Simulation summary

Q: What does hybrid DFT (HSE06) give for the (11-20) facet of ordered Hg<sub>0.5</sub>Cd<sub>0.5</sub>S<sub>0.5</sub>Te<sub>0.5</sub> [P3m1] (d<sub>slab</sub> = 8.7 Å)?
A: The conduction band minimum below the vacuum level is 4.14 eV.

Task: estimate the DFT (PBEsol) result for zircon-type BTaO<sub>4</sub>.
Answer: cell parameter a 6.227 Å and unit-cell edge length c 5.486 Å
In the lab, it shows a = 6.213, c = 5.486 Å (zircon type).

Task: estimate the DFT (r2SCAN) result for the (10-10) facet of wurtzite aluminum phosphide (d<sub>slab</sub> = 10.0 Å).
Answer: surface energy per unit area 0.92 J/m^2

Task: estimate the DFT (PBE) result for the (11-20) facet of magnesium silicon nitride [R3m] (d<sub>slab</sub> = 4.6 Å).
Answer: surface energy per unit area 1.25 J/m^2